Simulation summary

According to PET-OMat-S (machine-learned potential), full-Heusler ZrCo2Ga (Fm-3m) has a cell volume per atom of 14 Å³ per atom. At the Stillinger-Weber (force field) level, CdHg2S2Se (Cmc21) (at 4.5 GPa) shows a cell volume per atom of 24 Å³ per atom. At the PBEsol+DMFT level, TaVSi6C8 (Pm) (-3% uniaxial strain along [100]) shows a long-time d-shell moment in the paramagnet (maximum over sites) of 0.389 μB, a maximum equal-time d-shell moment of 1.733 μB and a mass enhancement factor of 1.187. According to DFT-PBEsol, MgBeSi2As4 (I-4) has a theoretical electronic band gap of 1.0 eV. According to DFT-PBEsol, Hf4NbC4 (I4/m) has a ΔHf of -0.9 eV per atom. According to DFT-PBEsol, AuCu3-type UAl3 has an electronic density of states near the Fermi level (within about 0.4 eV) of 1.419 states/eV per atom, a G_VRH of 70.02 GPa, an isotropic Young's modulus in the Voigt–Reuss–Hill (VRH) scheme of 168.3 GPa, a largest on-site spin moment of 1.878 μB, an isotropic Poisson ratio (VRH) of 0.202 and a longitudinal acoustic velocity (polycrystalline average) of 5.167 km s⁻¹. According to DFT-PBEsol, V2Re2Mo3 (C2/m) has an electronic density of states near the Fermi level (within about 0.2 eV) of 0.632 states/eV per atom. At the DFT-PBEsol level, Ca6HfS8 (Fm-3m) (+3% uniaxial strain along [111], other dimensions held) shows a theoretical lowest direct band-gap energy E_dir of 2.105 eV. At the DFT-r2SCAN level, Mn2CoPt2Pd3 (Amm2) shows a ΔHf of -0.4 eV per atom. At the DFT-r2SCAN level, hexagonal La2O2S (P-3m1) (+1.5% biaxial strain in the (0001) plane) shows a strain along the (0001) plane normal of -1.282 %. At the evGW0@r²SCAN level, MoH3F3 (R3m) (at 8 GPa) shows a theoretical lowest direct band-gap energy E_dir of 5.866 eV. At the v2-sregTM level, Hf5MoCo4 (P4/mmm) shows an electronic density of states near the Fermi level (within about 0.2 eV) of 0.657 states/eV per atom, a spin polarisation near the Fermi level of 35.69 % and a largest on-site spin moment of 1.216 μB. According to DFT-PBEsol, Ti2Cr6C4AsP3 (Cm) has a total magnetic moment per atom of 0.2 μB/atom. According to DFT-HSE06, Cd4SSe2Te (Amm2) (at 4 GPa) has a theoretical lowest direct band-gap energy E_dir of 1.174 eV. At the DFT-HSE06 level, Mn7CuN2 (P4/mmm) (remark: doubtful: the cells may be in different spin or electronic states, so their differences needn't come from the stated change) shows a total magnetic moment per atom of 0.7 μB/atom. At the DFT-PBEsol level, RbKH2S2O6 (P1) (+3% uniaxial strain along [001], other dimensions held) (remark: doubtful) shows a hole effective mass (harmonic mean over directions) of 4.534 m₀. According to DFT-r2SCAN, BaSrCuP2 (Cmc21) (+1% biaxial strain in the (001) plane) has an electronic density of states near the Fermi level (within about 0.2 eV) of 0.584 states/eV per atom, an energy difference ΔE with respect to the unstrained lattice of 1.183 meV atom⁻¹ and a half-trace of the in-plane stress tensor (compression negative) of 0.734 GPa. According to r²SCAN0, Ga4GeO4 (Cmc21) (on the lattice of Al4GeO4) has a theoretical electronic band gap of 4.3 eV. At the DFT-r2SCAN level, Hf3V2In3 (Immm) shows an electronic density of states near the Fermi level (within about 0.2 eV) of 0.901 states/eV per atom, a G_VRH of 35.63 GPa, an isotropic Young's modulus in the Voigt–Reuss–Hill (VRH) scheme of 97.28 GPa, an isotropic Poisson ratio (VRH) of 0.365, a longitudinal acoustic velocity (polycrystalline average) of 3.997 km s⁻¹ and a transverse sound velocity vt of the polycrystalline aggregate of 1.842 km s⁻¹. At the DFT-PBEsol level, Ba2Sr2SnS5 (P1) (P1 order with 56% unlike pairs) (remark: doubtful) shows an effective mass of electrons of 0.46 m₀. According to PET-OMAD-S (machine-learned potential), Hg3PI3 (Pm) (on the lattice of Hg3AsI3) has a G_VRH of 6.68 GPa, an isotropic Young's modulus in the Voigt–Reuss–Hill (VRH) scheme of 17.23 GPa, an isotropic Poisson ratio (VRH) of 0.290, a longitudinal acoustic velocity (polycrystalline average) of 1.865 km s⁻¹, a transverse sound velocity vt of the polycrystalline aggregate of 1.014 km s⁻¹ and a Debye characteristic temperature from elastic data of 101.1 K. At the PET-OMat-S (machine-learned potential) level, Co2Pt2Ni (Imm2) (remark: without LO-TO splitting) shows a highest phonon wavenumber at q = 0 (without LO–TO splitting) of 243 1/cm. At the SOGGA level, As2Te5 (C2/m) shows an electronic density of states near the Fermi level (within about 0.2 eV) of 0.115 states/eV per atom. According to DFT-r2SCAN, Hf3Zr3GeSi2 (P-62m) has an elastic tensor component C33 of 193.2 GPa, an elastic tensor component C44 of 92.90 GPa, an isotropic Poisson ratio (VRH) of 0.259, a longitudinal acoustic velocity (polycrystalline average) of 5.204 km s⁻¹, a transverse sound velocity vt of the polycrystalline aggregate of 2.968 km s⁻¹ and a Debye characteristic temperature from elastic data of 364.4 K. At the PBEsol+SOC level, U2Ni3Al (P63/mmc) (remark: doubtful) shows an electronic density of states near the Fermi level (within about 0.4 eV) of 1.881 states/eV per atom, a largest on-site spin moment of 0.554 μB and a maximum absolute local orbital moment of 0.426 μB. At the WC level, SbNO (Cc) shows a theoretical lowest direct band-gap energy E_dir of 1.753 eV. At the DFT-r2SCAN level, Hf11Ru (Immm) (-2.4% biaxial strain in the (010) plane) shows a unit cell dimension a of 4.661 Å, a unit cell dimension b of 7.657 Å, a unit cell dimension c of 14.11 Å, a mass density of 13.61 g/cc, an avg. NN distance rNN of 2.860 Å and a minimum first-shell coordination distance d_min of Ru of 2.697 Å. According to HSE03, Ba5SrLa2In8 (I4/mmm) has an electronic density of states near the Fermi level (within about 0.4 eV) of 0.591 states/eV per atom. At the DFT-HSE06 level, AuAlO2 (R3m) shows a theoretical electronic band gap of 0.0 eV. According to DFT-HSE06, Mg2In4AlZnSn4 (I222) (-0.5% biaxial strain in the (010) plane) has a theoretical electronic band gap of 0.0 eV. According to SevenNet-0 (machine-learned potential), C2H9N5S7 (P-1) (remark: doubtful: it includes the strain energy of another functional's geometry) has a ΔHf of 0.1 eV per atom. At the TM level, IrRu7 (Fm-3m) shows an electronic density of states near the Fermi level (within about 0.2 eV) of 1.001 states/eV per atom.